First-principles data

Compound & Symmetry & System & Method & Remark & Defect–dislocation interaction energy, with attraction counted as positive [eV] \\
\hline
cubic Mo & Im-3m & Ge_Mo at the 71° mixed 1/2⟨111⟩ dislocation, b = 1/2⟨111⟩, line direction ⟨111⟩, slip plane (110), defect spacing of 8.1 Å along the line & r2SCAN on PBEsol geometries & this method missed its lab check in other metals & 0.92 \\